DFT results

AgCu₃ in P4/mmm, neutral Ag-site vacancy, 32-atom cell
functional: hybrid DFT (HSE06)
average DOS within approximately ±0.4 eV of the Fermi level: 0.237 states/eV per atom

BaNiO₂ in Cmcm, In on the Ni site, 1 in 8
functional: DFT (r2SCAN)
total spin moment m_s of the cell: 0.999 Bohr magnetons
largest local spin magnetic moment μ_spin: 0.530 Bohr magnetons

HgSe in Pmmn, (001) surface, 6.4 Å film
functional: HSEsol
computed bandgap: 1.08 eV
expt.: bulk HgSe (F-43m): band gap 0.0 eV (zero-gap material)

IrPd₂Sn₄ (101̄1) surface in R3̄m, 10.8 Å film
functional: DFT (PBEsol)
computed bandgap: 0.00 eV

C₃GaNb₂Ti₂ in P6₃/mmc
functional: v2-sregTM
average DOS within approximately ±0.4 eV of the Fermi level: 0.443 states/eV per atom

Cd₃Te₄Zn in Pmc2₁
functional: DFT-LDA
computed maximum gap around the Fermi energy: 0.607 eV
computed energy gap between occupied and unoccupied states: 0.607 eV

AsGa₄N₃ (010) surface in Cm, 6.7 Å film
functional: hybrid DFT (HSE06)
EA: 3.78 eV

Ru5Ir in P-62m, (10-10) surface, 16.2 Å film
functional: r2SCAN+SOC
surface formation energy: 3.68 J/m2

AgAu₅ in P4/mmm, neutral Au-site vacancy (site 2 of 3), 24-atom cell
functional: r2SCAN-L
average DOS within approximately ±0.4 eV of the Fermi level: 0.297 states/eV per atom

O₃SSr (010) surface in P2₁/m, 10.5 Å film
functional: DFT-LDA
EA: 2.08 eV

Sb6S2Te7 in C2/m, (100) surface, 8.3 Å film
functional: HSE12
EA: 3.80 eV

Heusler Co₂MnSn
functional: DFT (PBEsol)
average DOS within approximately ±0.4 eV of the Fermi level: 0.441 states/eV per atom
electron spin polarization in an energy window around E_F: 48.82 %
largest local spin magnetic moment μ_spin: 3.146 Bohr magnetons
expt.: ordered moment 3.6 μB (L2_1, for Mn)

CGe₃Si₄ (112̄0) surface in P3m1, 9.2 Å film
functional: DFT (r2SCAN)
computed bandgap: 0.40 eV

O₃Pb₂ (001) surface in Pnma, 11.7 Å film
functional: mBEEF
remark: doubtful: it includes the strain energy of another functional's geometry
surface formation energy: 0.34 J/m2

As₄Ga₃In in Pm, Hg on the Ga site (site 1 of 3), 1 in 12
functional: r2SCAN+D3(BJ)
substitution energy: 1.63 eV

Ga2SeS in Pmn21, sheet, 1 layer
functional: GW (G0W0@r2SCAN)
computed min. direct gap: 4.050 eV